{"compound": "YPtSi", "space_group": "No. 62", "method": "r²SCAN", "net magnetic moment μ [μB per atom]": 0.0}
{"compound": "caesium cadmium bromide (CsCdBr3)", "space_group": "No. 194", "system": "Se on the Br site (SeBr)", "method": "r2SCAN+rVV10", "acceptor emission bandwidth at RT [eV]": 0.50, "defect Huang-Rhys factor S": 61.4}
{"compound": "LaHTe", "space_group": "No. 194", "method": "r2SCAN+rVV10", "net magnetic moment μ [μB per atom]": 0.0}
{"compound": "sodium yttrium sulfide (NaYS2)", "space_group": "No. 166", "system": "P on the S site (PS)", "method": "the study of a defect (r2SCAN, against HSE06's band edges)", "E_form (mid-gap Fermi level, growth conditions favoring the defect) [eV]": 1.22, "photon energy at the emission maximum [eV]": 1.46, "classical carrier capture barrier ΔEb [eV]": 1.04}
{"compound": "ZrNiGa", "space_group": "No. 189", "system": "(0001) surface, without spin polarization", "method": "r²SCAN", "surface energy per unit area [J m-2]": 2.1}
{"compound": "actinium oxyfluoride (AcOF)", "space_group": "No. 166", "method": "r2SCAN+D4", "ΔEf [eV/atom]": -4.2}
{"compound": "ScHf10N12", "space_group": "No. 162", "system": "(10-12) surface", "method": "r²SCAN", "surface energy per unit area [J m-2]": 2.1}
{"compound": "titanium tritelluride (TiTe3)", "space_group": "No. 193", "method": "rev-vdW-DF2", "average volume per atom [Å³ per atom]": 28}
{"compound": "Pd5GaP", "space_group": "No. 123", "system": "(101) surface", "method": "r²SCAN", "surface energy per unit area [J m-2]": 1.5}
{"compound": "boron-doped Si–40% Ge alloy grown at 750 °C with a dopant concentration of 10^20 cm⁻³", "method": "HSE (25% exact exchange in Si, 33% in Ge) defect energies with mass action", "log10 of the hole concentration in cm⁻³": 19.99, "dopant supersaturation [eV]": 0.683}
{"compound": "vacancy on a fourfold site next to Nb and Sr in HfO2 at a relative chemical potential Δμ(O) of −4 eV", "method": "VASP (PBEsol, Makov-Payne)", "energy depth of the first captured electron [eV]": 1.60, "U_eff [eV]": 0.502}
{"compound": "+1% strained Si surface made up of F-Si-Si-Cl dimers", "method": "VASP (PBE, half hole)", "Si 2p XPS shift of the left-hand atom [eV]": 1.02, "Si(2p) core-electron binding energy shift at the right atom [eV]": 0.72}
{"compound": "boron phosphide (BP)", "space_group": "No. 186", "system": "(11-20) surface", "method": "r²SCAN", "ionization energy [eV]": 5.6}
{"compound": "TCP (Ca3(PO4)2)", "space_group": "No. 166", "method": "r²SCAN", "crystallographic density Dx [g/cm3]": 3.48, "atomization energy per atom [eV/atom]": 5.87, "measured": "density 3.47 g/cm³ (tuite); Ca3(PO4)2 (phase not stated): cohesive energy 7278 kJ/mol (298 K, standard enthalpy of atomisation)"}
{"compound": "Ni3Sb2Se2", "space_group": "No. 164", "method": "r²SCAN", "current spin polarization (I_maj − I_min)/(I_maj + I_min) [%]": 0.0}
{"compound": "scandium aluminate perovskite", "method": "DD-r2SCANH", "Eg^dir − Eg (DD-r2SCANH) [eV]": 0.18}
{"compound": "antiperovskite K3OI", "method": "r2SCAN+rVV10", "calculated band gap [eV]": 1.6}
{"compound": "half-Heusler LaPdBi", "system": "(210) surface", "method": "r2SCAN+rVV10", "surface energy per unit area [J m-2]": 1.1}
{"compound": "Ag(100)/NiO/MgO/NiO heterostructure at −2% strain", "method": "PBE+U", "work function [eV]": 3.71, "energy of ordering [meV]": 94.0, "film stress × thickness [N/m]": -8.59, "ideal work of adhesion [J m-2]": 0.426}
{"compound": "β-BaCu4S3", "method": "r²SCAN", "ΔEf [eV/atom]": -0.7}
{"compound": "Y2GaSbO7", "space_group": "No. 74", "method": "r²SCAN", "crystallographic density Dx [g/cm3]": 6.04, "energy relative to competing phases [meV atom⁻¹]": 2, "atomization energy per atom [eV/atom]": 5.87}
{"compound": "ThPtZn", "space_group": "No. 62", "system": "(210) surface", "method": "RPBE", "remark": "on (210), nearest to Pt and Th", "E_ads(dissociated CH4, adjacent fragments, RPBE) [eV]": 0.43}
{"compound": "YAlGe", "space_group": "No. 63", "method": "r²SCAN", "crystallographic density Dx [g/cm3]": 5.15, "energy relative to competing phases [meV atom⁻¹]": -27, "atomization energy per atom [eV/atom]": 4.59, "DOS at the Fermi level [per eV per atom]": 0.26}
{"compound": "N-doped Cu2O (10^15 cm⁻³) grown at 600 °C with an anion share of 0", "method": "Our DFT code (r2SCAN)", "remark": "in holes, at the solubility limit", "log10 of the doping limit per cubic centimeter": 19.14}
{"compound": "ThNi", "space_group": "No. 63", "method": "r2SCAN+rVV10", "maximum atomic magnetic moment μ_max [μ_B]": 0.04, "μ_0M_s [T]": 0.04, "magnitude of the spin polarisation of the Fermi-level density of states [%]": 15, "min(E_non-FM) − EFM [meV per magnetic atom]": 2}
{"compound": "ordered NaBr0.2Cl0.8", "space_group": "No. 139", "method": "r²SCAN", "crystallographic density Dx [g/cm3]": 2.44, "energy relative to competing phases [meV atom⁻¹]": 7, "atomization energy per atom [eV/atom]": 3.22}
{"compound": "Li5Si2BO8", "space_group": "Pc", "method": "r²SCAN", "average volume per atom [Å³ per atom]": 9}
{"compound": "BaPtSbH", "space_group": "No. 156", "system": "(01-11) surface, differently terminated", "method": "r2SCAN+rVV10", "surface energy per unit area [J m-2]": 0.7}
{"compound": "Rb4Zr6SbTe11", "space_group": "No. 6", "system": "(001) surface", "method": "r²SCAN", "surface energy per unit area [J m-2]": 0.2}
{"compound": "HoRhIrSi2", "space_group": "No. 129", "method": "GGA-PBEsol", "average volume per atom [Å³ per atom]": 16}
{"compound": "4H-SiC grown at T = 1400 °C with anion share 1 and doped with Al to 10^17.7 cm^-3", "method": "HSE06 defect energies in mass action", "remark": "an upper limit", "log₁₀ of the charge carried by compensating defects in e per cm³": 12}
{"compound": "SrAuSi", "space_group": "No. 119", "system": "(101) surface", "method": "r²SCAN", "surface energy per unit area [J m-2]": 0.9}